Computed values

| compound | case | functional | remark | enthalpy change of the reaction at 298 K [eV] |
|---|---|---|---|---|
| reaction Cu(acac)2(g) + SiH4(g) → Cu(s) + SiH3OC(CH3)(CHC(CH3)(O))(g) + CH3CHCH2(g) + 1/2 C2H4(g) + CO2(g) | acac: acetylacetonate | ωB97M(2) with measured sublimation enthalpies | the same calculation in ωB97M-V missed its lab check | -0.79 |
| the reaction 1/3 Al(CH3)3(g) + CoCl2(g) → Co(s) + 1/3 AlCl3(g) + CH3Cl(g) | - | ωB97M-V with measured sublimation enthalpies | this method missed its lab check | -1.68 |
| reaction W(CH3)6(g) + 3/4 (CH3)3CNH2(g) → W(s) + 3 CH3CH2CH3(g) + 3/4 NH3(g) | - | CCSD(T) with measured sublimation enthalpies | - | -5.44 |
| reaction MoH2Cp2(g) + 13 O2(g) → Mo(s) + 10 CO2(g) + 6 H2O(g) | - | ωB97M-V with measured sublimation enthalpies | this method missed its lab check | -57.66 |
| reaction Ni(EtCp)2(g) + 37/2 O2(g) → Ni(s) + 14 CO2(g) + 9 H2O(g) | - | ωB97M-V with measured sublimation enthalpies | this method missed its lab check | -80.09 |
| reaction Ru(CH3)Cp(CO)2(g) + 2 HCHO(g) → Ru(s) + 3 C2H2(g) + 4 CO(g) + 3 H2(g) | - | CCSD(T) with measured sublimation enthalpies | - | 6.91 |
| reaction Co(tmeda)Cl2(g) + 3 SiH3N(CH3)2(g) → CoSi2(s) + tmeda(g) + 3 HN(CH3)2(g) + SiCl2(g) + 3 H2(g) | tmeda: tetramethylethylenediamine | ωB97M-V with measured sublimation enthalpies and rev-vdW-DF2's formation energy of the solid | this method missed its lab check | 0.50 |
| the reaction Ir(CH2CHCH2)(CO)3(g) + 1/4 N2H4(g) → Ir(s) + 3/2 C2H2(g) + 3 CO(g) + 3/2 H2(g) + 1/4 N2(g) | - | CCSD(T) with measured sublimation enthalpies | - | 3.89 |
| reaction 1/3 Ru3(CO)12(g) + 3/2 AlH(CH3)2(g) → RuAl(s) + 1/2 Al(CH3)3(g) + 4 CO(g) + 3/2 CH4(g) | - | ωB97M(2) with measured sublimation enthalpies and rev-vdW-DF2's formation energy of the solid | the same calculation in ωB97M-V missed its lab check | -0.25 |
| reaction Ti(C6H6)2(g) + 2 SiH2I2(g) → TiSi2(s) + C6H6(g) + 3 C2H2(g) + 2 H2(g) + 4 I(g) | - | ωB97M(2) with measured sublimation enthalpies and rev-vdW-DF2's formation energy of the solid | the same calculation in ωB97M-V missed its lab check | 11.44 |
| reaction 1/2 [ScI3]2(g) + 5/2 SiH4(g) → ScSi(s) + 3/2 SiI2(g) + 5 H2(g) | - | CCSD(T) with measured sublimation enthalpies and rev-vdW-DF2's formation energy of the solid | - | 3.27 |